First-principles data

At the r2SCAN on r2SCAN+rVV10 geometries level, a surface N atom (bonded to 2 H and Ga, and to Hf of the adsorbate; 0.1 Å above the adsorbate-free surface's top heavy atom; one of 2 alike) beside intact adsorbed HfCl4 on GaN(10-10) with one NH2 on each surface Ga atom and one H on each surface N atom (at a coverage of 1.01/nm²) shows a ground-state partial charge on N from Bader analysis of -1.40 e and a Bader charge of N with the core hole (hole charge included) of -1.34 e.
According to r2SCAN on r2SCAN+rVV10 geometries, a surface N atom (bonded to 3 Al, and to Zr of the adsorbate; 0.1 Å above the adsorbate-free surface's top heavy atom) beside reacted ZrCp(NMe2)3 (split into C9H17N2Zr (on Al and N) and C2H6N (on Al)) on clean AlN(10-10) (at a coverage of 0.59/nm²) (remark: other products may be lower) has a ground-state partial charge on N from Bader analysis of -2.24 e and a Bader charge of N with the core hole (hole charge included) of -1.70 e.